1. α-SnO (P4/nmm), temperature: 900, bands: hse06, carriers: electrons, doping: 19: strained cells' levels (r²SCAN, without spin-orbit coupling) deformation potential constant E_1 for electrons 3.7 eV
2. sodium indium antimonide NaInSb2 (P-421m), temperature: 600, bands: hse06, carriers: electrons, doping: 19: strained cells' levels (r²SCAN, without spin-orbit coupling) deformation potential constant E_1 for electrons 1.3 eV
3. chalcopyrite silver indium ditelluride, temperature: 600, bands: hse06, carriers: electrons, doping: 19: strained cells' levels (r²SCAN, without spin-orbit coupling) deformation potential constant E_1 for electrons 5.3 eV
4. KTlIn2Se4 (I422), temperature: 600, bands: hse06, carriers: electrons, doping: 19: strained cells' levels (r²SCAN, without spin-orbit coupling) deformation potential constant E_1 for electrons 1.7 eV
5. copper antimony ditelluride (Pnma), temperature: 600, bands: hse06, carriers: electrons, doping: 19: strained cells' levels (r²SCAN, without spin-orbit coupling) deformation potential constant E_1 for electrons 2.0 eV
6. In4TeSe2 (Pnnm), temperature: 600, bands: hse06, carriers: electrons, doping: 19: strained cells' levels (r²SCAN, without spin-orbit coupling) deformation potential constant E_1 for electrons 2.4 eV
7. BiCd2SbI4 (R3m), temperature: 600, bands: hse06, carriers: electrons, doping: 19: strained cells' levels (r²SCAN, without spin-orbit coupling) deformation potential constant E_1 for electrons 1.4 eV
8. CuTeCl5 (P4/n): strained cells' levels (r²SCAN, without spin-orbit coupling) deformation potential constant E_1 for electrons 1.7 eV
9. GaPON2 (P21), temperature: 300, bands: hse06, carriers: electrons, doping: 19: strained cells' levels (r²SCAN, without spin-orbit coupling) deformation potential constant E_1 for electrons 4.4 eV
10. KBaBiUO7 (Imma), temperature: 900, bands: hse06, carriers: electrons, doping: 19: strained cells' levels (r²SCAN, without spin-orbit coupling) deformation potential constant E_1 for electrons 3.4 eV
11. Li3Zr3TiNi4In3Pb (R3m), temperature: 300, bands: hse06, carriers: electrons, doping: 19: strained cells' levels (r²SCAN, without spin-orbit coupling) deformation potential constant E_1 for electrons 0.2 eV
12. ordered Hg0.25Cd0.75Sb0.75As0.5P0.75 (P21): strained cells' levels (r²SCAN, without spin-orbit coupling) deformation potential constant E_1 for electrons 3.0 eV
13. Te8S (C2), temperature: 300, bands: hse06, carriers: electrons, doping: 19: strained cells' levels (r²SCAN, without spin-orbit coupling) deformation potential constant E_1 for electrons 2.6 eV
14. ordered W0.875Mo0.125Te2 (P-6m2), temperature: 900, bands: hse06, carriers: electrons, doping: 19: strained cells' levels (r²SCAN, without spin-orbit coupling) deformation potential constant E_1 for electrons 1.9 eV
15. osmium molybdenum telluride OsMo2Te4 (P-1), temperature: 600, bands: hse06, carriers: electrons, doping: 19: strained cells' levels (r²SCAN, without spin-orbit coupling) deformation potential constant E_1 for electrons 0.9 eV
16. Ag2ZnGeTe4 (Pc): strained cells' levels (r²SCAN, without spin-orbit coupling) deformation potential constant E_1 for electrons 5.2 eV